Simulation summary

Crystal  Space group  Case  Method  Result
wurtzite gallium(III) nitride  P63mc  Mn–O defect pair (MnGa–ON), charge +1, spin 2, about Cs symmetry, nucleus: Ga with 4 N at 1.94 to 1.97 Å, 3.18 Å from the atom with the most spin, mean of 2 alike  HSE06  CQ(⁶⁹Ga) 8.12 MHz; EFG asymmetry (Vxx − Vyy)/Vzz 0.67; Voronoi spin population of the atom 0.009 electrons; site-projected net spin of s character (PAW sphere) 0.004 electrons; p-orbital spin population in the atom's PAW sphere 0.007 electrons
beta-gallium(III) oxide  C2/m  Ca–Li defect pair (CaGa–LiGa), charge -2, spin 1/2, on the Ga site with 4 O at a mean 1.84 Å and the Ga site with 6 O at a mean 2.00 Å, about C1 symmetry, nucleus: Ga with 6 O at 1.93 to 2.03 Å, 1.93 Å from the atom with the most spin  PBEsol on HSE06 geometries  CQ(⁶⁹Ga) 11.2 MHz; Voronoi spin population of the atom -0.005 electrons